Simulation summary

We ran r2SCAN+D3(BJ) on As2Te5 (space group No. 12) and found that its volume is 31.7 Å³/atom. We ran DFT (PBEsol) on In5NAs4 (space group No. 160) and found that its volume is 25.5 Å³/atom. We ran DFT (r2SCAN) on CsBaSb (space group No. 129) and found that its formation energy is -0.98 eV/atom. When SrAg2Te2 (space group No. 164) is calculated with DFT (r2SCAN), the formation energy is -0.87 eV/atom. When CaHg (space group No. 63) is calculated with hybrid DFT (HSE06), the calculated band gap is 0.00 eV. Experiment gives CaHg (B2 (CsCl type), Pm-3m) a band gap of 0 eV (a metal, no gap). We ran TPSS on Pt2Fe5Pd (space group No. 139) (remark: doubtful: it includes the strain energy of another functional's geometry) and found that its formation energy is -0.07 eV/atom. When cubic cadmium(II) telluride (at p = 4 GPa) is calculated with hybrid DFT (HSE06), the calculated band gap is 1.81 eV. In the lab, CdTe (cubic, F-43m) at ambient pressure shows a band gap of 1.45 eV. When TaPt2 (space group I4/mmm) is calculated with DFT (PBEsol) (remark: without LO-TO splitting), the highest zone-center phonon is 178 cm-1. When ZrGe2O6 (space group No. 162) is calculated with MACE-MPA-0 (machine-learned potential), the formation energy is -2.35 eV/atom. When Ba4SbBiO (space group No. 107) is calculated with DFT (PBEsol), the lowest optical phonon at the zone centre (negative if imaginary) is 45.48 cm⁻¹. When NaLi3Be2Te4 (space group No. 8) is calculated with optPBE-vdW, the formation energy is -0.72 eV/atom. When GeSi3 (space group Cc) (-3% uniaxial strain along [100]) is calculated with GFN1-xTB (tight binding), the density of states within about 0.2 eV of the Fermi level is 0.103 states/eV per atom, the energy relative to the unstrained cell is 6.110 meV/atom and the uniaxial stress, positive in tension is -3.187 GPa. When Ru2PtGa4 (space group I4/mmm) is calculated with DFT (PBEsol), the volume is 15.1 Å³/atom. We ran v2-sregTM on SnGe2C (space group No. 160) and found that its density of states within about 0.2 eV of the Fermi level is 0.056 states/eV per atom. We ran DFT (r2SCAN) on lithium metastannate (space group No. 15) and found that its mean distance from Li to its 5 nearest neighbours is 2.101 Å. We ran PET-OMAD-S (machine-learned potential) on Cu2HgSnSe3Te (space group No. 8) ((010)-plane biaxial strain: -0.5%) and found that its volume is 25.3 Å³/atom. When ScPt2Zn3 (space group No. 191) is calculated with hybrid DFT (HSE06), the elastic constant C33 is 283.0 GPa, the elastic constant C44 is 47.02 GPa, the Poisson's ratio (Hill average) is 0.336, the longitudinal speed of sound in a polycrystal is 4.385 km/s, the transverse speed of sound in a polycrystal is 2.178 km/s and the elastic Debye temperature is 286.8 K. We ran DFT (PBEsol) on In2GaAl2Sb5 (space group I-4m2) and found that its lowest optical phonon at the zone centre (negative if imaginary) is 35.78 cm⁻¹, its mean lattice thermal conductivity at 300 K is 10.49 W/(m K), its lattice thermal conductivity across the c axis at 300 K is 12.27 W/(m K) and its mean lattice thermal conductivity at 300 K with a single isotope of each element is 10.56 W/(m K). We ran hybrid DFT (HSE06) on La2Ga2AlAs5 (space group No. 119) and found that its formation energy is -0.64 eV/atom. When Sr2SnPbSi (space group No. 6) is calculated with optB88-vdW, the density of states within about 0.2 eV of the Fermi level is 0.447 states/eV per atom. We ran DFT (PBEsol) on Hf2TaIn (space group No. 123) and found that its resistivity times mean free path, ρλ (mean over directions) is 10.89 10⁻¹⁶ Ω m², its resistivity times mean free path, ρλ (in the basal plane) is 8.935 10⁻¹⁶ Ω m², its resistivity times mean free path, ρλ (along c) is 19.37 10⁻¹⁶ Ω m² and its Poisson's ratio (Hill average) is 0.324. We ran PET-OMat-S (machine-learned potential) on CuPt2Zn (space group I-4m2) (remark: without LO-TO splitting) and found that its highest zone-center phonon is 185 cm-1. When Ni3AgAu2In6 (space group No. 148) ((0001)-plane biaxial strain: +4.5%) is calculated with DFT (PBEsol), the density of states within about 0.4 eV of the Fermi level is 0.488 states/eV per atom, the energy relative to the unstrained cell is 35.15 meV/atom and the mean in-plane stress, positive in tension is 5.956 GPa. We ran hybrid DFT (HSE06) on Y3As2Bi (space group P-3m1) (-0.8% biaxial strain in the (0001) plane) (remark: without LO-TO splitting) and found that its highest zone-center phonon is 209 cm-1. When rubidium tellurate (space group No. 139) is calculated with DFT (PBEsol), the electron effective mass is 0.66 m_e. When HfRu2Si2 (space group No. 139) is calculated with SevenNet-0 (machine-learned potential), the formation energy is -0.78 eV/atom. We ran hybrid DFT (HSE06) on Zn2TiGeO6 (space group No. 146) and found that its formation energy is -2.04 eV/atom. We ran PET-OMat-S (machine-learned potential) on Mg4SnSe2Te3 (space group R3m) (+2% biaxial strain in the (0001) plane) (remark: without LO-TO splitting) and found that its highest zone-center phonon is 267 cm-1. When Cd2SiS4 (space group No. 121) (+2% [100] uniaxial strain) is calculated with DFT (PBEsol), the static dielectric constant is 9.2. We ran hybrid DFT (HSE06) on InAl3Sb4 (space group I-42m) (remark: doubtful: it includes the strain energy of another functional's geometry) and found that its formation energy is -0.27 eV/atom. When TiCuGaAl (space group Pmmm) is calculated with PET-OMAD-S (machine-learned potential), the shear modulus (Hill average) is 63.06 GPa, the Young's modulus (Hill average) is 159.7 GPa, the Poisson's ratio (Hill average) is 0.266, the longitudinal speed of sound in a polycrystal is 5.689 km/s, the transverse speed of sound in a polycrystal is 3.213 km/s and the elastic Debye temperature is 439.9 K. When Mg5CdSe6 (space group Cm) is calculated with hybrid DFT (HSE06), the mean distance from Cd to its 4 nearest neighbours is 2.656 Å and the mean distance from Mg to its 4 nearest neighbours is 2.579 Å.